According to r2SCAN, RhAgRb2F6 in No. 225 has an ε(0) of 7.5.

At the r2SCAN level, ThLi2Rb2O4 in No. 12 (+0.75% biaxial strain in the (010) plane) shows an ε(0) of 12.9.

According to r2SCAN, CuNa4KO2Se in No. 123 (+3% uniaxial strain along [001]) has an ε(0) of 8.0.

At the r2SCAN+D4 level, Al5P2As3 in No. 119 (at 3 GPa) shows an ε(0) of 9.7.

At the r2SCAN level, Ta2SrSO5 in No. 8 shows an ε(0) of 17.7.

At the PBEsol level, NaBr in No. 136 shows an ε(0) of 3.9. Experimentally, NaBr (Fm-3m) has a static permittivity of 6.298 (300 K).

At the r2SCAN level, SnAg2GeCl6 in No. 146 shows an ε(0) of 7.6.

According to PBEsol, InGa4P5 in R3m (-2% uniaxial strain along [0001]) (remark: doubtful) has an ε(0) of 13.0.

At the PBEsol level, BeRbK3As2 in No. 160 (remark: doubtful) shows an ε(0) of 8.6.

At the LDA level, BeMg3Se4 in No. 215 shows an ε(0) of 7.6.

At the r2SCAN+D3(BJ) level, La2SrTe2F4 in No. 139 (remark: doubtful) shows an ε(0) of 14.8.

At the LDA+U level, TiLi2N2 in No. 164 (-1.2% uniaxial strain along [1-100]) shows an ε(0) of 43.4.

According to PBEsol, AlInSe3 in No. 9 (remark: doubtful) has an ε(0) of 11.3.

At the r2SCAN level, BiAuSr2O6 in No. 12 (+1.6% biaxial strain in the (010) plane, other dimensions held) shows an ε(0) of 16.6.

At the r2SCAN level, LuInRb2S4 in No. 10 (on the lattice of Rb2InScS4) shows an ε(0) of 11.6.

According to PBEsol, Cu2MgSiS4 in No. 31 (+1% biaxial strain in the (001) plane) has an ε(0) of 9.0.